Simulation summary

optB88-vdW//rev-vdW-DF2 run on N2H4* → 2 NH2* on Ir(211) with 1.6 EtCp/nm² preadsorbed, 1.82 nm² cell (remark: the same calculation in rev-vdW-DF2 missed its lab check on clean surfaces' barriers) finished: activation energy from the adsorbed reactant = 0.14 eV, reverse barrier referenced to the products adsorbed separately = 2.64 eV
HISS run on an O vacancy with 2 La in place of 2 Hf beside it near the interface of amorphous HfO2 on monolayer MoS2, 1.1 Å into the amorphous HfO2 from interface 1 (remark: one site in one model; the defect moves or rebonds away from this site; a nearby site is lower; a lower state of another sort isn't counted; includes a wider rearrangement of the stack; involves a charge at which the stack's own anions bond to each other; the same calculation in HSE06 missed its lab check) finished: Fermi level at the +2/+1 charge-state crossover, relative to the monolayer MoS2 VBM = 0.78 eV
DD-PBE0 on HSE06 geometries run on hafnium oxide HfO2 (space group Pca2_1), substitutional Si on the Hf site complexed with substitutional Zr on the Hf site (SiHf–ZrHf), charge +1, spin 1/2, about C1 symmetry, nucleus: Hf with 7 O at 2.05 to 2.32 Å, 3.54 Å from the atom with the most spin (remark: the electron may be partly the host's own) finished: atomic spin population (Voronoi partitioning) = -0.001 electrons
harmonic transition-state theory on rev-vdW-DF2 run on CoCl2(ad) → CoCl(ad) + Cl(ad) on Co/Si-terminated CoSi(100) precovered with 20.5 × 10¹⁴ Co atoms/cm², 1.17 nm² cell (remark: this method missed its lab check on clean surfaces' barriers) finished: log10 of the reverse rate coefficient in s⁻¹ per surface site at 300 °C, for unit coverages of the reacting species = 11.4, log10 of the reaction probability per gas-surface collision at 300 °C = 0.0